Se for Si in plane 2 (site 2, with 2 Ti and 3 Si as neighbours) at a contact of amorphous Ti0.50Si0.50 on Si, sample 14 | r²SCAN (our DFT code, on VASP's structure) | segregation energy relative to the bulk -2.00 eV | ΔΦBn 0.236 eV